Calculated properties

1. amorphous InGaZnO_x (In/Ga/Zn molar ratio 5/1/3), O atom (bonded to 2 In, 1 Ga and 1 Zn; 2.86 Å from the defect) at interstitial H (charge -1; as a hydroxyl; nearest metals Ga at 2.3 Å, Zn at 2.4 Å, In at 2.7 Å, Zn at 2.8 Å and In at 2.9 Å): LAK on r2SCAN geometries (remark: such values missed their lab check; a learned potential made the glass; it may ionize in a larger cell; metals trap two of the electrons, and in HSE06 such forms are almost never as stable as charge +1; includes a lasting rearrangement of the glass) oxygen-17 quadrupolar coupling C_Q 3.14 MHz
2. H2* → 2 H* on silicon-terminated NiSi2(111) precovered with 13.0 nickel atoms per square nanometre, 1.15 nm² cell: harmonic transition-state theory on optB88-vdW//rev-vdW-DF2 (remark: the same calculation in rev-vdW-DF2 missed its lab check on clean surfaces' barriers) log10(k1/s⁻¹), forward step, T = 200 °C 8.0, log10(k1/s⁻¹), forward step, T = 300 °C 8.8, log10(k1/s⁻¹), forward step, T = 400 °C 9.4, log10 of the reverse rate constant in s⁻¹ at 300 °C, per site at unit coverages 12.5, reactive sticking coefficient at 300 °C (log10) -1.9
3. wurtzite GaN in P63mc, Si on Ga's site next to a vacancy of Ga, in its lowest form at each charge: HSE (remark: not checked against measurements) change in defect formation energy at -1.5% volumetric strain under hydrostatic deformation, charge state -1, Fermi level at the VBM -58 meV, change in defect formation energy at +1.5% volumetric strain under hydrostatic deformation, charge state -1, Fermi level at the VBM 40 meV, formation enthalpy change of the defect in charge state -1 with -2% equibiaxial strain in the (001) plane, Fermi energy at the valence-band edge -208 meV, formation enthalpy change of the defect in charge state -1 with +2% equibiaxial strain in the (001) plane, Fermi energy at the valence-band edge -87 meV, change in defect formation energy at -1% strain under uniaxial stress along [100] for charge state -1, most favorable orientation, Fermi level at the VBM -93 meV, change in defect formation energy at +1% strain under uniaxial stress along [100] for charge state -1, most favorable orientation, Fermi level at the VBM -46 meV
4. amorphous InGaZnO_x (In/Ga/Zn molar ratio 3/2/1), O atom (bonded to 4 In at 2.06 to 2.20 Å), defect-free, quenched sample 6: r²SCAN (remark: such values missed their lab check; a learned potential made the glass) oxygen-17 quadrupolar coupling C_Q -1.05 MHz, electric-field-gradient (EFG) asymmetry η 0.14
5. isolated Cl adatom on Al(100): r2SCAN+rVV10 distance to the closest Al atom at the transition state for the easiest surface hop 2.21 angstrom, transition-state height above the clean surface's topmost atom, for the lowest-barrier hop 2.05 angstrom, size of the adatom's Hirshfeld spin moment at the activated state of the easiest hop 0.00 Bohr magnetons
6. Si-N cleavage reaction in silicon nitride wet etching by aqueous H2F3⁻ (model cluster Si(NHSiH3)2(NH2)-NHSiH3), 3 further explicit waters, etchant at 1 mol/L, associative path: B3LYP-D4/C-PCM (remark: this method missed its lab check; probably overstates the barrier, as another protonated group would leave first; ωB97M-V's Si-N barriers are far below those from measured etch rates) Gibbs free energy increase at 25 °C between the two points that define the ωB97M-V barrier 29.0 kJ mol⁻¹
7. unsupported 6-cation-layer Hf0.5Zr0.5O2 (-111) slab cleaved from the monoclinic P21/c phase, Hf and Zr in alternate planes, bare, doped with 1 Mg for Hf and 1 O vacancy per 44 Å² cell, dopants in the second cation layer: LDA on r2SCAN+rVV10 geometries (remark: the same calculation in r2SCAN+rVV10 missed its lab check; includes a move of the O vacancy to the surface) dopant segregation energy referenced to the mid-film site, negative when segregation is favored -0.814 eV per Mg
8. wurtzite Al0.67Sc0.33N(0001) thin-film capacitor with its top and bottom Mo(110) electrodes shorted together, 8 cation planes thick, ordered alloy with zigzag chains of the rarer cation, bcc Mo strained to fit the film, abrupt single-domain model, with W in place of the metal of the electrode's first plane at its top interface, at the top electrode: TASK on r2SCAN+rVV10 geometries (remark: the same calculation in r2SCAN+rVV10 missed its lab check; includes any change in the interface's bonding) electron barrier change ΔΦn upon polarization switching (away from the electrode minus toward it) -0.52 eV